compound; case; functional; remark; result
clean TiN(100) surface; "reaction SiH3(NSi2H6) → SiH2(NSi2H6)* + H* at a full inhibitor layer of aniline (bound by aniline → C6H6N* + ½ H2; 4.5 per nm²), 1.78 nm² cell, gas at 10 Pa"; transition-state theory on optB88-vdW//r2SCAN+rVV10; "not checked against measurements; assumes that the H is carried off; its electronic state is in doubt; with estimated vibrations"; "base-10 logarithm of the per-site net rate in s⁻¹ at 150 °C, assuming no competing reactions -20.7; base-10 logarithm of the per-site net rate in s⁻¹ at 250 °C, assuming no competing reactions -17.7; base-10 logarithm of the per-site net rate in s⁻¹ at 350 °C, assuming no competing reactions -15.4"
amorphous SiO2 with 4.1 OH/nm²; "reaction O-H* + AlHMe2 → O-AlHMe* + CH4 (AlHMe2 = hydridodimethylaluminium) at a full inhibitor layer of (dimethylamino)trimethylsilane (bound by SiMe3(NMe2) + H* → SiC3H9* + C2H7N; 2.8 per nm²), less one molecule per cell,, 1.45 nm² cell, gas at 10 Pa"; transition-state theory on ωB97M-V//r2SCAN+rVV10; "not checked against measurements; one patch of a glass that a learned potential made; the slab has a lower form; with estimated vibrations"; "base-10 logarithm of the per-site net rate in s⁻¹ at 150 °C, assuming no competing reactions 1.4; base-10 logarithm of the per-site net rate in s⁻¹ at 250 °C, assuming no competing reactions 0.9; base-10 logarithm of the per-site net rate in s⁻¹ at 350 °C, assuming no competing reactions 0.5"
bare Ru(0001); reaction MoO2(acac)2 → MoO(acac)2* + O* (MoO2(acac)2 = bis(acetylacetonato)dioxomolybdenum), 1.57 nm² cell; optB88-vdW//r2SCAN+rVV10; "r2SCAN+rVV10 missed its lab check on barriers; an unconfirmed saddle"; TS energy relative to separated reactants -2.97 eV
bare amorphous HfO2 surface; "reaction Ru(tmm)(CO)3 → Ru(tmm)(CO)2* + CO (Ru(tmm)(CO)3 = tricarbonyl(trimethylenemethane)ruthenium) at a full inhibitor layer of butanethiol (bound by BuSH → C4H9S* + H*; 0.8 per nm²), 1.19 nm² cell"; rev-vdW-DF2//r2SCAN+rVV10; "not checked against measurements; from a constrained structure, not a true saddle; one patch of a glass that a learned potential made"; "TS energy relative to separated reactants 1.11 eV; activation energy Ea referenced to the adsorbed state 2.03 eV; shift of the transition-state energy by the inhibitor, inhibited less uninhibited surface, each at its best site 0.68 eV"
clean tungsten (110) surface; "reaction [C8H17S]* + MoCl5 → Cl* + [C8H17S]MoCl4 at a full inhibitor layer of 1-octanethiol (bound by OctSH → C8H17S* + ½ H2; 6.1 per nm²), 1.48 nm² cell, gas at 10 Pa"; transition-state theory on rev-vdW-DF2//r2SCAN+rVV10; "not checked against measurements; a higher saddle may lie on the way; from a constrained structure, not a true saddle; other bonds change too; the adsorbed precursor is ionized, so this holds only at about one per cell; the separated products may be too high; the top may be a constrained point on the way into the layer; with estimated vibrations"; "base-10 logarithm of the per-site net rate in s⁻¹ at 250 °C, assuming no competing reactions -26.2; base-10 logarithm of the per-site net rate in s⁻¹ at 400 °C, assuming no competing reactions -20.7; base-10 logarithm of the per-site net rate in s⁻¹ at 550 °C, assuming no competing reactions -17.2"
clean copper (111) surface; "reaction [C2H3O2]* + Hf(OiPr)4 → OiPr* + [C2H3O2]Hf(OiPr)3* (Hf(OiPr)4 = tetraisopropoxohafnium) at a full inhibitor layer of acetic acid (bound by AcOH → C2H3O2* + ½ H2; 6.7 per nm²), less one molecule per cell,, 1.48 nm² cell"; optB88-vdW//r2SCAN+rVV10; not checked against measurements; ΔE_rxn (separated reactants → adsorbed products) -1.05 eV